First-principles data

r2SCAN run on PdAu [I41/amd], (112) surface finished: surface energy = 1.25 J/m2